| formula | case | functional | remark | result |
|---|---|---|---|---|
| a-InGaZnO4 (low density, 5.24 g/cc) | O atom (bonded to 1 In, 1 Ga and 1 Zn at 1.79 to 2.14 Å), no defects, quench #8 | LAK on r2SCAN geometries | such values missed their lab check; a learned potential made the glass | ¹⁷O NMR quadrupolar coupling parameter C_Q 3.62 MHz |
| a-InGaZnO (In:Ga:Zn = 4:2:3) | O atom (bonded to 2 In and 2 Zn at 2.05 to 2.37 Å), no defects, quench #1 | LAK on r2SCAN geometries | such values missed their lab check; a learned potential made the glass | ¹⁷O NMR quadrupolar coupling parameter C_Q 1.95 MHz |
| a-InGaZnO (In:Ga:Zn = 1:1:2) | O atom (bonded to 2 In, 1 Ga and 1 Zn; 3.96 Å from the defect) at interstitial H (charge +1; as a hydroxyl; nearest metals Ga at 2.3 Å, Zn at 2.4 Å, Zn at 2.5 Å, Zn at 2.6 Å and In at 3.1 Å) | DFT (r2SCAN) | such values missed their lab check; a learned potential made the glass | ¹⁷O NMR quadrupolar coupling parameter C_Q 3.90 MHz; asymmetry parameter of the nuclear quadrupole interaction 0.83 |
| amorphous In2O3 | O atom (bonded to 4 In at 2.15 to 2.34 Å), defect-free, quenched sample 2 | HSE06 on r2SCAN geometries | such values missed their lab check; a learned potential made the glass | ¹⁷O NMR quadrupolar coupling parameter C_Q 2.85 MHz |
| a-InGaZnO (In:Ga:Zn = 2:1:2) | O atom (bonded to 1 In, 1 Ga and 1 Zn; 3.34 Å from the defect) at an O vacancy holding two H (charge +2; as one H on metal and a hydroxyl; the missing O was bonded to 2 In, 1 Ga and 1 Zn; nearest metals Zn at 1.9 Å, In at 2.2 Å, Ga at 2.4 Å, In at 2.6 Å and Zn at 3.2 Å) | DFT (r2SCAN) | such values missed their lab check; a learned potential made the glass | ¹⁷O NMR quadrupolar coupling parameter C_Q 4.44 MHz; asymmetry parameter of the nuclear quadrupole interaction 0.24 |
| amorphous In-Ga-Zn oxide (In:Ga:Zn = 4:1:1) | O atom (bonded to 3 In and 1 Zn; 2.58 Å from the defect) at an O vacancy holding one H (charge -1; as H on metal; the missing O was bonded to 3 In and 1 Zn; nearest metals Zn at 1.6 Å, In at 2.1 Å, In at 2.2 Å, In at 3.6 Å and In at 3.7 Å) | HSE06 on r2SCAN geometries | such values missed their lab check; a learned potential made the glass; it may ionize in a larger cell; metals trap two of the electrons, and in HSE06 such forms are almost never as stable as charge +1; includes a lasting rearrangement of the glass | ¹⁷O NMR quadrupolar coupling parameter C_Q 3.14 MHz |
| a-InGaZnO (In:Ga:Zn = 5:1:3) | O atom (bonded to 1 In, 2 Ga and 1 Zn; 3.63 Å from the defect) at interstitial H (charge -1; as a hydroxyl; nearest metals Zn at 2.4 Å, Zn at 2.4 Å, In at 2.7 Å, In at 2.7 Å and Ga at 2.7 Å) | DFT (r2SCAN) | such values missed their lab check; a learned potential made the glass; it may ionize in a larger cell; metals trap two of the electrons, and in HSE06 such forms are almost never as stable as charge +1 | ¹⁷O NMR quadrupolar coupling parameter C_Q 3.23 MHz; asymmetry parameter of the nuclear quadrupole interaction 0.76 |
| amorphous ternary oxide containing gallium and zinc in a mole ratio of 1 to 1 | O atom (bonded to 1 Ga and 3 Zn at 1.89 to 2.06 Å), no defects, quench #1 | LAK on r2SCAN geometries | such values missed their lab check; a learned potential made the glass | ¹⁷O NMR quadrupolar coupling parameter C_Q 1.67 MHz |